At the rev-vdW-DF2 level, atomic nitrogen on Ru(10-11) (weakest-bound N at 10.6 atoms/nm² (7/cell), most stable site, others still adsorbed) (remark: metastable, as a structure with two adatoms bonded lies lower) shows a z(N) − z(top atoms of clean surface) of 0.86 Å, a distance between N and the closest Ru atom of 1.99 Å, a distance from N to its nearest N neighbor in the adlayer of 2.86 Å and a q_Bader(N) of -0.79 e.